DFT results

According to LC-ωPBE-D3(BJ)/SMD//B3LYP-D4 with no outer waters and a literature proton hydration energy, the 2-electron reduction of [SnCl3(H2O)3]⁺ to [SnCl3]⁻ and 3 H2O in aqueous solution (remark: the same calculation in ωB97M-V/SMD missed its lab check; the method's mean absolute error on like measurements is 0.44 V) has a standard reduction potential vs SHE of 0.47 V. At the PBE0-D3(BJ)/SMD//B3LYP-D4 with 12 explicit outer waters level, the aqueous half-reaction [Sn(C6H4O2)(OH)2(H2O)2] + 2 e⁻ ⇌ [Sn(C6H4O2)(OH)2]²⁻ + 2 H2O (ligand, in any protonation state: catecholate) (remark: the method's mean absolute error on like measurements is 0.19 V) shows a standard reduction potential vs SHE of -0.40 V. According to r²SCAN-D4/SMD//B3LYP-D4 with 12 explicit outer waters, the aqueous half-reaction [Au(C2O4)(H2O)2]⁺ + 2 e⁻ ⇌ [Au(C2O4)(H2O)]⁻ + H2O (ligand, in any protonation state: oxalate) (remark: the method's mean absolute error on like measurements is 0.30 V) has a standard reduction potential vs SHE of 0.92 V. According to PBE0-D3(BJ)/SMD//B3LYP-D4 with 12 explicit outer waters, the aqueous half-reaction [MoO2F3(OH)]²⁻ + e⁻ ⇌ [MoO2F3(OH)]³⁻ (remark: the method's mean absolute error on like measurements is 0.19 V) has a standard reduction potential vs SHE of -0.53 V. At the LC-ωPBE-D3(BJ)/SMD//B3LYP-D4 with no outer waters level, the aqueous half-reaction [RuO2F3(H2O)]⁻ + 2 H⁺ + 2 e⁻ ⇌ [RuF3(OH)2(H2O)]⁻ (remark: the same calculation in ωB97M-V/SMD missed its lab check; the method's mean absolute error on like measurements is 0.44 V) shows a standard reduction potential vs SHE of 1.46 V. According to ωB97M-V/C-PCM//B3LYP-D4 with no outer waters, the aqueous half-reaction [Ru(OH)5(H2O)]⁻ + H⁺ + e⁻ ⇌ [Ru(OH)4(H2O)2]⁻ (remark: the same calculation in ωB97M-V/SMD missed its lab check) has a standard reduction potential vs SHE of 0.38 V. According to PBE0-D3(BJ)/SMD//B3LYP-D4 with 12 explicit outer waters, the aqueous half-reaction [Cu(C2H8N2)(H2O)3]²⁺ + e⁻ ⇌ [Cu(C2H8N2)(H2O)]⁺ + 2 H2O (ligand, in any protonation state: ethylenediamine) (remark: the method's mean absolute error on like measurements is 0.19 V) has a standard reduction potential vs SHE of -0.16 V. At the PBE0-D3(BJ)/SMD//B3LYP-D4 with no outer waters level, the aqueous half-reaction [V(OH)(H2O)5]²⁺ + H⁺ + e⁻ ⇌ [V(H2O)6]²⁺ (remark: the same calculation in ωB97M-V/SMD missed its lab check; the method's mean absolute error on like measurements is 0.38 V) shows a standard reduction potential vs SHE of 0.25 V.